According to DFT (r2SCAN), triclinic NiB8 (P-1) has an E_form of 0.01 eV atom⁻¹.
At the DFT (r2SCAN) level, Mg3Ru2In5 (I4132) shows an E_form of -0.16 eV atom⁻¹.
At the r2SCAN+rVV10 level, monoclinic Ge2MoO7 (P21/m) shows an E_form of -1.82 eV atom⁻¹.
At the r2SCAN+U level, orthorhombic Mg3K2O4 (Ibam) shows an E_form of -2.33 eV atom⁻¹.
According to DFT (r2SCAN), orthorhombic Sn2Nb2Zr3Si (Cmcm) has an E_form of -0.42 eV atom⁻¹.
At the DFT (r2SCAN) level, monoclinic NaCaCd2GeBi (P21/m) shows an E_form of -0.43 eV atom⁻¹.
According to r2SCAN+U+rVV10, trigonal Fe2NiCl6 (P-3m1) has an E_form of -1.16 eV atom⁻¹.
At the DFT (r2SCAN) level, orthorhombic yttrium scandate (Pnma) shows an E_form of -3.85 eV atom⁻¹.
At the r2SCAN+rVV10 level, tetragonal WMgSe4 (I-4) shows an E_form of -0.54 eV atom⁻¹.
According to DFT (r2SCAN), Ti2Ru2Si (P-3m1) has an E_form of -0.84 eV atom⁻¹.
According to DFT (r2SCAN), orthorhombic Al5Sr3P (Amm2) has an E_form of -0.50 eV atom⁻¹.
At the DFT (r2SCAN) level, BiSnGeO5 (C2/c) shows an E_form of -1.61 eV atom⁻¹.